PBE gives a CoNiSi2(010) slab (Pmc21, No. 26) (11.6-Å-thick slab) a mean distance to the nearest neighbour of 2.257 Å, a distance between the film's outermost nuclei of 10.69 Å and a shortest distance between two atoms of 2.211 Å.